{"compound": "Ag2AlBSe4", "space_group": "I-4, no. 82", "system": "point defect Si_B, under the most favorable growth conditions for the defect", "method": "r2SCAN with HSE06 band edges", "formation energy with Fermi level in mid gap [eV]": 1.17}
{"compound": "Ca6GaN5", "space_group": "P63/mcm", "system": "Ca vacancy, in the growth that favours it most", "method": "r2SCAN with HSE06 band edges", "remark": "further charges may be stable", "formation energy with Fermi level in mid gap [eV]": 2.91}